When GeHfMg2O6 (R3, rhombohedral) (R3-ordered, unlike-pair fraction 100%) is calculated with SCAN (remark: doubtful: it includes the strain energy of another functional's geometry), the energy difference ΔE with respect to the R3 arrangement having 46% dissimilar-atom pairs is -2.041 meV/atom. We ran PBEsol on cesium bismuth telluride (CsBi4Te6) (C2/m, monoclinic) and found that its CBM effective mass is 0.15 mₑ.